With MACE-MPA-0 (machine-learned potential), we obtain for Cr₄Mo₂W in No. 166 a C44 of 128.6 GPa, a polycrystalline Poisson's ratio ν (Hill average) of 0.329, a polycrystalline longitudinal sound velocity of 6.540 km/s, a shear sound speed (polycrystalline) of 3.304 km/s and a Debye temperature Θ_D from the average sound velocity of 461.5 K.
With SevenNet-l3i5+D3(BJ) (machine-learned potential), we obtain for GeHf₃O₈ in No. 121 a C44 of 7.31 GPa and a polycrystalline Poisson's ratio ν (Hill average) of 0.424.
With MACE-MPA-0 (machine-learned potential), we obtain for NaO₉Rb₂Ta₃ in No. 164 (with the lattice vectors of K₂NaTa₃O₉) a C44 of 136.1 GPa, a polycrystalline Poisson's ratio ν (Hill average) of 0.250, a polycrystalline longitudinal sound velocity of 6.865 km/s, a shear sound speed (polycrystalline) of 3.963 km/s and a Debye temperature Θ_D from the average sound velocity of 558.0 K.
With PET-OMat-S (machine-learned potential), we obtain for CoIrLu₂ in No. 123 a C44 of 57.40 GPa, a polycrystalline Poisson's ratio ν (Hill average) of 0.298, a polycrystalline longitudinal sound velocity of 3.801 km/s, a shear sound speed (polycrystalline) of 2.039 km/s and a Debye temperature Θ_D from the average sound velocity of 257.7 K.
Calculations on Ag₂Cu₂Zn in No. 166 with PET-OMat-S (machine-learned potential) yield a C44 of 22.51 GPa, a polycrystalline Poisson's ratio ν (Hill average) of 0.384, a polycrystalline longitudinal sound velocity of 3.926 km/s, a shear sound speed (polycrystalline) of 1.706 km/s and a Debye temperature Θ_D from the average sound velocity of 233.2 K.
With GGA-PBEsol, we obtain for GePb₃Se₄ in No. 139 a C44 of 18.59 GPa, a polycrystalline Poisson's ratio ν (Hill average) of 0.262, a polycrystalline longitudinal sound velocity of 3.547 km/s, a shear sound speed (polycrystalline) of 2.015 km/s and a Debye temperature Θ_D from the average sound velocity of 222.8 K.
With SevenNet-l3i5 (machine-learned potential), we obtain for AlBiInP in No. 156 a C44 of 16.84 GPa, a polycrystalline Poisson's ratio ν (Hill average) of 0.314, a polycrystalline longitudinal sound velocity of 3.607 km/s, a shear sound speed (polycrystalline) of 1.880 km/s and a Debye temperature Θ_D from the average sound velocity of 201.2 K.
Calculations on Au₃Ta in No. 139 with PET-OMAD-S (machine-learned potential) yield a C44 of 103.3 GPa, a polycrystalline Poisson's ratio ν (Hill average) of 0.394, a polycrystalline longitudinal sound velocity of 3.719 km/s, a shear sound speed (polycrystalline) of 1.554 km/s and a Debye temperature Θ_D from the average sound velocity of 204.1 K.
Calculations on BaLa2Fe in R-3m with PET-OMat-S (machine-learned potential) yield a C44 of 5.22 GPa, a polycrystalline Poisson's ratio ν (Hill average) of 0.325, a polycrystalline longitudinal sound velocity of 2.306 km/s, a shear sound speed (polycrystalline) of 1.175 km/s and a Debye temperature Θ_D from the average sound velocity of 117.8 K.
Calculations on GdKSSe in No. 160 with MACE-MPA-0 (machine-learned potential) yield a C44 of 19.73 GPa, a polycrystalline Poisson's ratio ν (Hill average) of 0.232, a polycrystalline longitudinal sound velocity of 3.828 km/s, a shear sound speed (polycrystalline) of 2.262 km/s and a Debye temperature Θ_D from the average sound velocity of 244.2 K.
With PET-MAD-S 1.6 (machine-learned potential), we obtain for Cd₄SSe₂Te in No. 160 a C44 of 31.27 GPa, a polycrystalline Poisson's ratio ν (Hill average) of 0.305, a polycrystalline longitudinal sound velocity of 3.854 km/s, a shear sound speed (polycrystalline) of 2.043 km/s and a Debye temperature Θ_D from the average sound velocity of 237.5 K.
Calculations on GeTa₇ in No. 139 with PET-OMat-S (machine-learned potential) yield a C44 of 68.73 GPa, a polycrystalline Poisson's ratio ν (Hill average) of 0.376, a polycrystalline longitudinal sound velocity of 3.934 km/s, a shear sound speed (polycrystalline) of 1.752 km/s and a Debye temperature Θ_D from the average sound velocity of 224.8 K.
Calculations on Fe₇Si in No. 139 with PET-OMat-S (machine-learned potential) yield a C44 of 125.1 GPa, a polycrystalline Poisson's ratio ν (Hill average) of 0.274, a polycrystalline longitudinal sound velocity of 5.863 km/s, a shear sound speed (polycrystalline) of 3.271 km/s and a Debye temperature Θ_D from the average sound velocity of 484.2 K.
When CoSi2 (Fm-3m) is measured, the C44 is 84 GPa (single crystal, 298 K, ultrasonic) and the Debye temperature is 520 K (calorimetric, low-temperature specific heat). Calculations on fluorite-type CoSi2 in Fm-3m with GGA-PBEsol yield a C44 of 93.59 GPa, a polycrystalline Poisson's ratio ν (Hill average) of 0.333, a polycrystalline longitudinal sound velocity of 7.576 km/s, a shear sound speed (polycrystalline) of 3.792 km/s and a Debye temperature Θ_D from the average sound velocity of 545.8 K.
With MACE-MPA-0 (machine-learned potential), we obtain for Fe₆Ni₂PdPt in No. 99 a C44 of 103.1 GPa, a polycrystalline Poisson's ratio ν (Hill average) of 0.340, a polycrystalline longitudinal sound velocity of 4.906 km/s, a shear sound speed (polycrystalline) of 2.414 km/s and a Debye temperature Θ_D from the average sound velocity of 346.1 K.
Calculations on CoFe₆Si in No. 123 with SevenNet-0 (machine-learned potential) yield a C44 of 99.85 GPa, a polycrystalline Poisson's ratio ν (Hill average) of 0.325, a polycrystalline longitudinal sound velocity of 4.539 km/s, a shear sound speed (polycrystalline) of 2.310 km/s and a Debye temperature Θ_D from the average sound velocity of 343.4 K.
With SevenNet-l3i5+D3(BJ) (machine-learned potential), we obtain for Al₂GeO₆Zn in No. 164 a C44 of 29.26 GPa and a polycrystalline Poisson's ratio ν (Hill average) of 0.268.
Calculations on Tm2PdPtP2 in P-4m2 with PET-OMat-S (machine-learned potential) yield a C44 of 39.91 GPa, a polycrystalline Poisson's ratio ν (Hill average) of 0.350, a polycrystalline longitudinal sound velocity of 3.919 km/s, a shear sound speed (polycrystalline) of 1.882 km/s and a Debye temperature Θ_D from the average sound velocity of 231.8 K.
Calculations on Co₂NiSi₂ in No. 160 with PET-OMat-S (machine-learned potential) yield a C44 of 66.48 GPa, a polycrystalline Poisson's ratio ν (Hill average) of 0.341, a polycrystalline longitudinal sound velocity of 6.374 km/s, a shear sound speed (polycrystalline) of 3.131 km/s and a Debye temperature Θ_D from the average sound velocity of 472.1 K.
Calculations on CuSiTa in No. 194 with SevenNet-0 (machine-learned potential) yield a C44 of 73.01 GPa, a polycrystalline Poisson's ratio ν (Hill average) of 0.379, a polycrystalline longitudinal sound velocity of 5.091 km/s, a shear sound speed (polycrystalline) of 2.250 km/s and a Debye temperature Θ_D from the average sound velocity of 313.8 K.
With PET-MAD-S 1.6+D3(BJ) (machine-learned potential), we obtain for LiBaTeF in P4/nmm a C44 of 31.31 GPa, a polycrystalline Poisson's ratio ν (Hill average) of 0.236, a polycrystalline longitudinal sound velocity of 3.857 km/s, a shear sound speed (polycrystalline) of 2.267 km/s and a Debye temperature Θ_D from the average sound velocity of 258.6 K.
With PET-OMat-S (machine-learned potential), we obtain for Ag₃Mn₃Te₈V in No. 166 a C44 of 12.79 GPa, a polycrystalline Poisson's ratio ν (Hill average) of 0.372, a polycrystalline longitudinal sound velocity of 3.046 km/s, a shear sound speed (polycrystalline) of 1.377 km/s and a Debye temperature Θ_D from the average sound velocity of 156.9 K.
Calculations on Hg₃MgS₄ in No. 160 with PET-MAD-S 1.6 (machine-learned potential) yield a C44 of 12.52 GPa, a polycrystalline Poisson's ratio ν (Hill average) of 0.384, a polycrystalline longitudinal sound velocity of 3.441 km/s, a shear sound speed (polycrystalline) of 1.491 km/s and a Debye temperature Θ_D from the average sound velocity of 170.9 K.
Calculations on S₅SnSr₄ in No. 87 with PET-MAD-S 1.6 (machine-learned potential) yield a C44 of 25.13 GPa, a polycrystalline Poisson's ratio ν (Hill average) of 0.241, a polycrystalline longitudinal sound velocity of 5.052 km/s, a shear sound speed (polycrystalline) of 2.952 km/s and a Debye temperature Θ_D from the average sound velocity of 324.7 K.